First-principles data

According to DFT-r2SCAN, ScHf2Ga9 (P4/mmm) has a permittivity at 633 nm (ε1) of -4.5 and a permittivity at 633 nm (ε2) of 21.

At the r2SCAN+SOC level, Zr6NiZn5 (Immm) shows a magnetic anisotropy constant of 0.021 MJ/m³, a magnetic anisotropy energy of 0.028 meV per magnetic atom and a spin magnetisation of 0.10 T.